Simulation summary

| compound | space group | case | measured | theory | remark | result |
|---|---|---|---|---|---|---|
| NbNaS6 | Cc | - | - | r²SCAN | - | formation enthalpy -0.78 eV/atom |
| InPdBa | Pbcm | (011) surface plane | - | r²SCAN | - | specific surface energy 0.57 J m-2 |
| Ga3AuK | I4mm | - | - | r²SCAN+rVV10 | - | calculated bandgap 0.00 eV |
| SrCrHO2 | P4/mmm | - | - | r²SCAN | - | shear modulus μ 104 GPa; Young modulus 251 GPa |
| CrAsO4 | Pnma | - | CrAsO4 (phase not stated): formation enthalpy = -1062.1 kJ/mol (298.15 K) | r²SCAN+rVV10 | - | formation enthalpy -1.82 eV/atom |
| Zr6O | P-31m | hydrogen at an interstitial site | - | r²SCAN | - | H binding energy (one added atom) 0.72 eV; relaxation volume Ω_rel of an interstitial hydrogen atom 2.9 Å^3; change in the cell's net magnetic moment due to a single hydrogen interstitial 0.00 μ_B |
| YLa5S8 | I-4 | - | - | r²SCAN+rVV10 | - | particle elongation (Gibbs–Wulff construction) 1; particle flatness (Wulff model) 1.032; ⟨γ⟩_Wulff 0.87 J m-2; ΔEf (5 nm particle) -2.309 eV/atom; Wulff shape sphericity Ψ 0.97 |
| Zr5N2 | C2/c | (510) surface plane | - | r²SCAN | - | specific surface energy 1.86 J m-2 |
| AgC6O2N2H5S | P21/c | - | - | r²SCAN | - | r2SCAN electronic dielectric constant 3.52 |
| ScLiSe2 | R-3m | - | - | r²SCAN | - | formation enthalpy -1.83 eV/atom |
| MoTa2Ti3B4 | Amm2 | (011) surface plane | - | r²SCAN | - | specific surface energy 3.11 J m-2 |
| In7Cu8SbSe8S8 | P1 | nonmagnetic calculation | - | r²SCANh | - | formation enthalpy -0.57 eV/atom |
| A15 Nb3Si | - | (111) surface plane | - | PBEsol | - | specific surface energy 2.33 J m-2 |
| SnNiSc | Pnma | (210) surface plane, nonmagnetic calculation | - | r²SCAN | - | vacuum work function 3.86 eV |
| Sc2CuSb4 | P-4m2 | (001) surface, slab: large | - | RPBE | - | adsorption energy of atomic oxygen at the GGA-RPBE level -0.716 eV |
| Cd8Mg7PbTe8Se8 | P1 | - | - | HSEsol | - | average volume per atom 30.5 Å3/atom |
| Cd8Mg8OTe3Se12 | C2 | - | - | HSEsol | - | formation enthalpy -1.03 eV/atom |
| Th2HgPb5 | Pbam | - | - | r²SCAN | - | bulk modulus 66 GPa |
| cadmium diarsenide (CdAs2) | Pna21 | (201) surface plane | - | r²SCAN+rVV10 | - | specific surface energy 0.61 J m-2 |
| Cu2NiO4 | C2/c | - | - | r²SCAN | - | formation enthalpy -0.71 eV/atom |
| Ga3CuAs2Te2 | P-4m2 | (114) surface plane | - | r²SCAN | - | specific surface energy 0.51 J m-2 |
| Ruddlesden–Popper Mn2Ca3O7 | Cmc21 | - | - | r²SCAN+U+rVV10 | - | volumetric mass density 4.31 g/cc; energy relative to competing phases 0 meV atom⁻¹ |
| Bi4TeS5 | C2/m | (11-2) surface | - | r²SCAN+rVV10 | - | specific surface energy 0.33 J m-2 |
| RuUSb2 | P4/nmm | - | - | r²SCAN+rVV10 | - | volumetric mass density 10.76 g/cc; energy relative to competing phases -18 meV atom⁻¹; cohesive energy 5.07 eV/atom; density of states at the Fermi level 0.71 per eV per atom |
| zinc aluminum selenide (ZnAl2Se4) | Fd-3m | - | - | r²SCAN+rVV10 | - | ionisation energy of a hydrogen-like donor 52.5 meV; effective donor Bohr radius aD 11.6 Å; static permittivity εs in the screened Coulomb potential of a point charge 11.7 |
| In31VP32 | P-43m | - | - | r²SCAN+rVV10 | the magnetic order is undecided | max. atomic moment 1.69 μ_B; volume magnetization μ0M 0.01 T; magnetic energy difference ΔE = E_other − EFM (lowest-energy other order) 0.0 meV per magnetic atom |
| BiSiTe3 | R-3 | - | - | r²SCAN+rVV10 | - | bulk modulus 23 GPa |
| orthorhombic TiY2O5 | - | - | - | derived from HSE06, and from the study of self-trapping (r²SCAN, with the carrier's self-interaction removed), with any spin-orbit correction | - | calculated conduction band minimum relative to the small hole polaron level, with any spin-orbit correction to Eg 3.34 eV |
| copper oxoselenite (Cu2O(SeO3)) | P21/c | - | - | r²SCAN | - | shear modulus μ 30 GPa; Young modulus 76 GPa |
| La4O4SeS2 | Amm2 | - | - | r²SCAN | - | volumetric mass density 5.60 g/cc; energy relative to competing phases 2 meV atom⁻¹; cohesive energy 6.37 eV/atom |
| CdK6O4 | P63mc | - | - | r²SCAN+rVV10 | - | shear modulus μ 18 GPa; Young modulus 47 GPa |
| MgBaO2 | R-3m | - | - | DD-RSH-CAM with spin-orbit coupling | - | calculated bandgap 4.69 eV |